DFT results

(101̄4) surface of MnCl₂, reaction Mn* + CH3CN(g) → Mn(CH3CN)* at a top Mn atom (originally bonded to 5 Cl), 1.58 nm² cell by RPBE//r2SCAN+rVV10 (remark: not checked against measurements) -> ΔE_rxn for the ligand-uptake step -0.34 eV
SrF2(111), reaction Sr* + F* + CF3COOH(g) → Sr(CF3COO)* + HF(g) at a top Sr atom (originally bonded to 7 F), 1.29 nm² cell by HSE06-D3(BJ)//r2SCAN+rVV10 (remark: not checked against measurements) -> ΔE_rxn for the ligand-uptake step -0.19 eV
GaN (0001) slab carrying 0.75 F per top Ga, reaction Ga(Me2amd)* + F* + H(Me2amd)(g) → Ga(Me2amd)2* + HF(g) (Me2amd = N,N'-dimethylacetamidinate) at a top Ga atom (originally bonded to 3 N and 3 F), 1.40 nm² cell by r2SCAN+rVV10 (remark: not checked against measurements; a state may be metastable; the polar slab has an unscreened field) -> ΔE_rxn for the ligand-uptake step 2.80 eV
F-terminated m-HfO₂(1̄11) (18.3 F nm⁻²), reaction Hf(tfac)3* + F* + Htfac(g) → Hf(tfac)4* + HF(g) (tfac = trifluoroacetylacetonate) at a top Hf atom (originally bonded to 6 F; already out on the surface, 6.3 Å from its lattice site), in a rebuilt form of the surface, 1.31 nm² cell by HSE06-D3(BJ)//r2SCAN+rVV10 (remark: not checked against measurements; a state may be metastable; crowded by its periodic images; includes a rearrangement of the surface; the surface has many rebuilt forms, and lower ones may exist; the surface is metastable, as it has a lower form) -> ΔE_rxn for the ligand-uptake step -0.02 eV
clean NiO(100), reaction NiCl2* + NH3(g) → NiCl2(NH3)* at a top Ni atom (originally bonded to 5 O), 1.38 nm² cell by r2SCAN+rVV10 (remark: not checked against measurements) -> ΔE_rxn for the ligand-uptake step -1.11 eV
(110) surface of ZnF₂, reaction Zn* + F* + iPrOH(g) → Zn(OiPr)* + HF(g) at a top Zn atom (originally bonded to 5 F), 1.65 nm² cell by HSE06-D3(BJ)//r2SCAN+rVV10 (remark: not checked against measurements) -> ΔE_rxn for the ligand-uptake step -0.25 eV
ZrF₄ in the amorphous phase, reaction Zr* + PMe3(g) → Zr(PMe3)* at a top Zr atom (originally bonded to 6 F), 1.39 nm² cell by rev-vdW-DF2//r2SCAN+rVV10 (remark: not checked against measurements; one site of one small amorphous model) -> ΔE_rxn for the ligand-uptake step -1.28 eV
MgF2(110), reaction MgI* + F* + SiI4(g) → MgI2* + SiFI3(g) at a top Mg atom (originally bonded to 5 F), 1.58 nm² cell by HSE06-D3(BJ)//r2SCAN+rVV10 (remark: not checked against measurements; a state may be metastable) -> ΔE_rxn for the ligand-uptake step 0.57 eV